compound & space group & method & ΔE$_f$ [eV per atom] \\
\hline
LiCu2AsSe4 & I-4 & HSE06 & -0.42 \\